Simulation summary

* Si-on-Ga substitutional defect at the interface of InAs on (001)-oriented GaSb, 1.33×10¹⁴ per cm²: DFT (r2SCAN) E(Ga site, bulk GaSb) − E(main interface site) 0.04 eV, ΔE vs. main interface site (Ga site, GaSb atomic layer 8) 0.04 eV, energy with respect to the main interfacial site when substituting for gallium in the fourth atomic layer of GaSb 0.03 eV, dopant energy on the Ga lattice site in the second GaSb atomic layer from the interface, relative to the primary interface site 0.00 eV
* PtSi(110)/Si(111) junction with Ni replacing Pt at the interface, 1.3×10¹⁴ per cm²: hybrid DFT (HSE06) (remark: an idealized interface; the same calculation in r2SCAN failed its lab check) dopant energy on the Pt lattice site in the second PtSi atomic layer from the interface, relative to the primary interface site 0.00 eV, E(Pt site, bulk PtSi) − E(main interface site) -0.15 eV
* Se_Si substitutional impurity at the TiSi(101)∥Si(001) interface, 1.69×10¹⁴ per cm²: hybrid DFT (HSE06) (remark: a nearly equal site gives another shift; an idealized interface; the same calculation in r2SCAN failed its lab check) substitutional impurity energy in the bulk of the silicon, referenced to the principal interfacial site 1.59 eV, E$_{rel}$ (substitutional, Si atomic layer 3, main interface site = 0) 0.75 eV, energy change on moving the impurity from the main interface site to a substitutional site in the second atomic layer of Si 0.13 eV, energy difference ΔE for Si-site substitution in the first TiSi atomic layer, measured from the main interface site 0.00 eV, E(Si site, bulk TiSi) − E(main interface site) 0.70 eV
* Bi in place of Ge or Si at the interface of Si0.5Ge0.5 on Si(001), 1.69×10¹⁴ per cm²: DFT (r2SCAN) (remark: the alloy is an ordered stand-in) substitutional impurity energy in the bulk of the silicon, referenced to the principal interfacial site 0.01 eV, energy at the substitutional site in the sixth Si atomic layer relative to the main interface site 0.01 eV, E$_{rel}$ (substitutional, Si atomic layer 3, main interface site = 0) 0.00 eV, substitutional impurity energy in the first atomic plane of silicon, referenced to the principal interfacial site 0.01 eV, energy difference ΔE for Ge-site substitution in the first Si$_{0.5}$Ge$_{0.5}$ atomic layer, measured from the main interface site 0.02 eV, dopant energy on the Ge lattice site in the second Si$_{0.5}$Ge$_{0.5}$ atomic layer from the interface, relative to the primary interface site 0.00 eV
* Pt in place of Ni at the interface of NiSi0.5Ge0.5(010) on Si0.5Ge0.5(001), 1.62×10¹⁴ per cm²: hybrid DFT (HSE06) (remark: an idealized interface; the same calculation in r2SCAN failed its lab check) dopant energy on the Ni lattice site in the second NiSi$_{0.5}$Ge$_{0.5}$ atomic layer from the interface, relative to the primary interface site 0.00 eV, E(Ni site, bulk NiSi$_{0.5}$Ge$_{0.5}$) − E(main interface site) 0.38 eV
* Mg substituting for Al or Ga at the Al$_{0.25}$Ga$_{0.75}$N/GaN(0001) interface, 2.85×10¹⁴ per cm²: DFT (r2SCAN) E(Ga site, bulk GaN) − E(main interface site) 0.00 eV, ΔE vs. main interface site (replacing Ga, GaN atomic layer 5) 0.00 eV, energy on the Ga site in the third GaN atomic layer relative to the main interface site 0.00 eV, energy difference ΔE for Ga-site substitution in the first GaN atomic layer, measured from the main interface site 0.00 eV, dopant energy on the Ga lattice site in the second Al$_{0.25}$Ga$_{0.75}$N atomic layer from the interface, relative to the primary interface site 0.03 eV, E(Al site, bulk Al$_{0.25}$Ga$_{0.75}$N) − E(main interface site) 0.09 eV
* selenium substituted for germanium or silicon at the interface of Ge grown on Si(110), 1.59×10¹⁴ per cm²: hybrid DFT (HSE06) substitutional impurity energy in the bulk of the silicon, referenced to the principal interfacial site 0.16 eV, substitutional impurity energy in the first atomic plane of germanium, referenced to the principal interfacial site 0.06 eV, energy change on moving the impurity from the main interface site to a substitutional site in the second atomic layer of Ge 0.00 eV, substitutional impurity energy in the bulk of the germanium, referenced to the principal interfacial site -0.04 eV
* N in place of As or P at the interface of In0.5Al0.5As on InP(001), 1.43×10¹⁴ per cm²: DFT (r2SCAN) E(P site, bulk InP) − E(main interface site) 0.32 eV, energy at the P site in the sixth atomic layer of InP relative to the main interface site 0.32 eV, energy with respect to the main interfacial site when substituting for phosphorus in the fourth atomic layer of InP 0.31 eV, dopant energy on the P lattice site in the second InP atomic layer from the interface, relative to the primary interface site 0.33 eV, energy difference ΔE for As-site substitution in the first In$_{0.5}$Al$_{0.5}$As atomic layer, measured from the main interface site 0.00 eV, E(As site, bulk In$_{0.5}$Al$_{0.5}$As) − E(main interface site) -0.23 eV
* S_Si substitutional impurity at the PtSi(110)∥Si(111) interface, 1.3×10¹⁴ per cm²: DFT (r2SCAN) (remark: another sort of site lies lower; an idealized interface; this method failed its lab check) energy difference, interfacial interstitial minus principal interface site -0.32 eV, energy difference ΔE for Si-site substitution in the first PtSi atomic layer, measured from the main interface site 0.00 eV, E(Si site, bulk PtSi) − E(main interface site) 2.48 eV, E(Pt site, bulk PtSi) − E(main interface site) 2.47 eV
* oxygen at an interfacial interstitial position in the PtSi(110)/Si$_{0.5}$Ge$_{0.5}$(111) contact, 1.25×10¹⁴ per cm²: DFT (r2SCAN) (remark: another sort of site lies lower; an idealized interface; this method failed its lab check) E$_{rel}$ of an interstitial in the Si$_{0.5}$Ge$_{0.5}$ interior vs. the main interface site 1.05 eV, energy difference, interfacial interstitial minus principal interface site 0.00 eV, E$_{rel}$ of an interstitial in the PtSi interior vs. the main interface site 3.16 eV, E(Pt site, bulk PtSi) − E(main interface site) 1.48 eV
* B in place of Ge at the interface of GaAs on Ge(001), 1.55×10¹⁴ per cm²: DFT (r2SCAN) substitutional impurity energy in the bulk of the germanium, referenced to the principal interfacial site 0.05 eV, energy at the substitutional site in the seventh Ge atomic layer relative to the main interface site 0.05 eV, E$_{rel}$ (substitutional, Ge atomic layer 3, main interface site = 0) 0.10 eV, energy change on moving the impurity from the main interface site to a substitutional site in the second atomic layer of Ge 0.00 eV, substitutional impurity energy in the first atomic plane of germanium, referenced to the principal interfacial site 0.08 eV
* hydrogen at an interfacial interstitial position in the ScSi(010)/Si(001) contact, 1.69×10¹⁴ per cm²: hybrid DFT (HSE06) (remark: an idealized interface; the same calculation in r2SCAN failed its lab check) energy of an interstitial in Si away from the interface, relative to the main interface site 2.04 eV, energy difference, interfacial interstitial minus principal interface site 0.00 eV, E$_{rel}$ of an interstitial in the ScSi interior vs. the main interface site -0.06 eV